Q: What does DFT-r2SCAN give for Ti3SiC in Cmcm?
A: The nearest-neighbour Ti–C distance is 2.12 Å and the nearest-neighbour Ti–Si distance is 2.62 Å.

Task: estimate the r²SCAN+U result for Sr3BiFe2O9 in P-3m1.
Answer: nearest-neighbour Fe–O distance 1.95 Å, nearest-neighbour Bi–O distance 2.07 Å and nearest-neighbour Sr–O distance 2.73 Å

Task: estimate the DFT-r2SCAN result for Nb3Fe5Co3Al in P3m1.
Answer: NN Co–Co separation 2.33 Å, nearest-neighbour Fe–Co distance 2.35 Å, NN Fe–Fe separation 2.40 Å, nearest-neighbour Co–Al distance 2.73 Å, nearest-neighbour Nb–Fe distance 2.77 Å and nearest-neighbour Nb–Co distance 2.81 Å

Task: estimate the DFT-r2SCAN result for La2Y3Pt2 in C2/m.
Answer: nearest-neighbour Y–Pt distance 2.85 Å and nearest-neighbour La–Pt distance 3.03 Å